DFT results

WC gives FeAl2F9 [P-3m1] a formation energy of -3.10 eV per atom.
r2SCAN predicts that Zr$_3$Si [P4$_2$/n, tetragonal] has a formation energy of -0.61 eV per atom. Measurements on Zr3Si (P42/n) find a formation enthalpy of -52 kcal/mol, or -0.564 eV/atom (single crystal, 298.15 K).
PBEsol predicts that Cd$_3$S$_2$Te [C2/m, monoclinic] has a formation energy of -0.41 eV per atom.
PW91 gives GaAl$_2$As$_3$ [Imm2, orthorhombic] (remark: doubtful: it includes the strain energy of another functional's geometry) a formation energy of -0.48 eV per atom.
LDA gives dicesium trisulfide [Cmc2$_1$, orthorhombic] (remark: doubtful: it includes the strain energy of another functional's geometry) a formation energy of -0.97 eV per atom.
r2SCAN predicts that Hf$_2$Pt$_5$NiSi$_8$ [Pm, monoclinic] has a formation energy of -0.51 eV per atom.
r2SCAN predicts that Ta3NbC2N2 [I4/mmm] has a formation energy of -0.88 eV per atom.
MACE-MPA-0 (machine-learned potential) predicts that Li$_2$Ag [R3m, rhombohedral] has a formation energy of -0.11 eV per atom.